First-principles data

| compound | symmetry | system | functional | remark | result |
|---|---|---|---|---|---|
| NaBi | P4/mmm | neutral O interstitial, 32-atom cell | r2SCAN+D3(BJ) | - | density of states within about 0.4 eV of the Fermi level 0.344 states/eV per atom |
| C₃Ta₂Zr | P-3m1, No. 164 | B substitutional on C (next to 6 Ta), 8.33% B doping | DFT (PBE) | - | density of states within about 0.4 eV of the Fermi level 0.287 states/eV per atom |
| SSeTi₂ | Imm2, No. 44 | Pb substitutional on Ti, 1 out of 16 | DFT (r2SCAN) | - | density of states within about 0.4 eV of the Fermi level 0.427 states/eV per atom |
| Ni₃PtSi₄ | R3, No. 146 | Al substitutional on Si (next to 6 Ni, 1 Pt and 6 Si), 12.5% Al doping | DFT (PBE) | - | density of states within about 0.4 eV of the Fermi level 0.359 states/eV per atom |
| AgAl | P3m1, No. 156 | - | PBE+D3(BJ) | - | density of states within about 0.4 eV of the Fermi level 0.309 states/eV per atom |
| Mn₂Ni₉Pt | Cmmm, No. 65 | - | DFT-LDA | - | density of states within about 0.4 eV of the Fermi level 1.357 states/eV per atom; spin polarisation near the Fermi level -7.34 %; largest spin moment on one atom 2.874 μB |
| LiCoAs | P4/nmm | - | PW91 | doubtful | density of states within about 0.4 eV of the Fermi level 0.629 states/eV per atom |
| IrSi₄Ti₃ | Pm, No. 6 | Ag substitutional on Ir, 1 out of 4 | RPBE | - | density of states within about 0.4 eV of the Fermi level 0.539 states/eV per atom |